{"formula": "InGaZnO₄ in the amorphous state", "case": "In atom (neighbours O at 2.07, 2.16, 2.18, 2.20 and 2.52 Å; H at 1.86 Å; nearest metal Ga at 3.01 Å; 1.86 Å from the defect) at an O vacancy holding one H (charge -1; as H on metal; the missing O was bonded to 3 In; nearest metals In at 1.9 Å, In at 2.0 Å, In at 2.2 Å, Zn at 3.0 Å and In at 3.1 Å)", "xc": "LAK on r2SCAN geometries", "remark": "such values missed their lab check, which had only other elements; a learned potential made the glass; it may ionize in a larger cell; metals trap two of the electrons, and in HSE06 such forms are almost never as stable as charge +1; the sign means little, as η is near 1", "¹¹⁵In quadrupolar coupling constant C_Q [MHz]": -269, "electric field gradient asymmetry parameter": 0.96}
{"formula": "gaseous MnO2F", "case": "name: fluorodioxomanganese", "xc": "r2SCAN-D4//ωB97X-D3(BJ)", "remark": "the singlet is spin-contaminated, so the true gap is probably about twice this; a ground state's spin is unsure", "relative electronic energy of the singlet (triplet = 0) [eV]": 0.22}
{"formula": "isolated system of one neutral nitrogen atom and one neutral manganese atom", "case": "lowest electronic state found, relative to the separate atoms", "xc": "scalar-relativistic MP2", "remark": "not checked against measurements; far from CCSD(T), as second order isn't enough", "V(r = 1.1 Å) [eV]": 6.764, "V(r = 1.2 Å) [eV]": 1.724}
{"formula": "B19 MoIr", "xc": "r2SCAN meta-GGA", "remark": "not checked against measurements; the phonons aren't converged", "λ": 0.539, "a-axis transport EPC constant": 0.560, "electron–phonon transport coupling parameter λtr for current along b": 0.588, "c-axis transport electron–phonon coupling constant": 0.444, "Allen-Dynes logarithmic average phonon frequency [meV]": 19.8}
{"formula": "amorphous Si3N4 with 4.3 NH2 and 4.3 NH per nm²", "case": "reaction Ru(chd)(CO)3 → Ru(chd)(CO)2* + CO (Ru(chd)(CO)3 = tricarbonyl(1,3-cyclohexadiene)ruthenium) at a full inhibitor layer of acetic acid (bound by AcOH + NH2* → C2H3O2* + NH3; 4.3 per nm²), less one molecule per cell,, 1.16 nm² cell, gas at 10 Pa", "xc": "transition-state theory on HSE06-D3(BJ)//r2SCAN+rVV10", "remark": "not checked against measurements; its edge-sharing tetrahedra may be unusually reactive; one patch of a glass that a learned potential made; the slab has a lower form; with estimated vibrations", "activation energy from the local Arrhenius slope for gaseous product desorption at 250 °C [eV]": 0.20, "log10(k_des/s⁻¹) of the gaseous product at 250 °C": 12.1}
{"formula": "gaseous CH2ClI", "case": "name: chloroiodomethane", "xc": "binary-encounter-Bethe (BEB) theory on Hartree-Fock orbitals with an ωB97M-V threshold", "remark": "not checked against measurements", "maximum total electron-impact ionization cross section [Å²]": 11.1, "electron ionization (EI) cross-section peak energy [eV]": 62}
{"formula": "SiH₂CH₃(ads) → CH₃(ads) + SiH₂(ads) on Mo₃Si(110) with Si termination", "xc": "harmonic transition-state theory on RPBE//rev-vdW-DF2", "base-10 logarithm of the forward reaction rate constant in s⁻¹ at 200 °C": 1.0, "base-10 logarithm of the forward reaction rate constant in s⁻¹ at 300 °C": 3.0, "base-10 logarithm of the forward reaction rate constant in s⁻¹ at 400 °C": 4.4, "log10(k_rev/s⁻¹) at 300 °C, per site at unit coverages": 4.9}
{"formula": "wurtzite GaN with In on 8.33% of the cation sites", "case": "(0001) film at -3% biaxial strain, one quasi-random Ga44In4N48 cell", "xc": "DFT-LDA", "remark": "not checked against measurements", "lattice parameter a [angstrom]": 3.086, "c-axis lattice constant [angstrom]": 5.266}